When Ti3VWSi3 (P6322) is calculated with PET-MAD-S 1.6 (machine-learned potential), the aggregate shear-wave velocity V_S is 4.016 km/s and the Θ_D (elastic) is 541.3 K. We ran DFT-PBEsol on CdSnPbCl₆ (P312, No. 149) and found that its aggregate shear-wave velocity V_S is 1.556 km/s and its Θ_D (elastic) is 172.3 K. When Na₄Ag₄SeSTe₂ (I4mm, No. 107) is calculated with DFT-PBEsol, the aggregate shear-wave velocity V_S is 1.696 km/s and the Θ_D (elastic) is 200.2 K. When Ir₃RuSe₈ (R3̄, No. 148) is calculated with MACE-MPA-0 (machine-learned potential), the aggregate shear-wave velocity V_S is 3.116 km/s and the Θ_D (elastic) is 389.7 K.